DFT results

According to PBEsol, rocksalt tantalum carbide (-1.6% isotropic strain within the (001) plane) (remark: without LO-TO splitting) has a highest phonon wavenumber at q = 0 (without LO–TO splitting) of 616 cm^-1.

At the WC level, SrRhAs [P213] shows a density of states within about 0.4 eV of the Fermi energy of 0.336 states/eV per atom.

According to HISS, C14H18Ag2Cl4N2 [C2/m] (+1.5% isotropic strain within the (001) plane) has a computed energy band gap of 1.78 eV.

According to r2SCAN, Nb7Mo [I4/mmm] has a computed energy band gap of 0.00 eV.

According to PET-OMat-S (machine-learned potential), LaZnGa [Ima2] (remark: without LO-TO splitting) has a highest phonon wavenumber at q = 0 (without LO–TO splitting) of 183 cm^-1.

At the r²SCAN+SOC level, ordered La2Ru2Al0.5Ga0.5 [C2] (biaxially strained by +2.4% in the (100) plane, cell otherwise fixed) shows a density of states within about 0.2 eV of the Fermi energy of 0.464 states/eV per atom.

According to r2SCAN, Sc2ZrO [P6_3/mmc] has a length of lattice vector a of 3.194 angstrom, a cell length c of 15.83 angstrom, a D_calc of 4.681 g cm⁻³ and an average nearest-neighbour interatomic distance of 2.491 angstrom.

According to LDA (VWN), ordered Ba0.25Ca0.75S [Cmmm] has a computed Eg^dir of 2.027 eV.

According to AM05+SOC, Sc3NiZn2 [P4/mmm] has a density of states within about 0.2 eV of the Fermi energy of 0.761 states/eV per atom.

At the HSE06 level, Ca2Ni2O5 [P4/mmm] (remark: doubtful) shows a computed energy band gap of 0.92 eV.

At the HSE06 level, ordered Cd0.375Hg0.125Zn0.5Te [R3m] shows a length of lattice vector a of 4.487 angstrom, a cell length c of 88.34 angstrom, a D_calc of 5.887 g cm⁻³ and an average nearest-neighbour interatomic distance of 2.714 angstrom.

According to PET-OMat-S (machine-learned potential), Mg3Cu4Ga [I4/mmm] has a formation enthalpy of -0.12 eV per atom.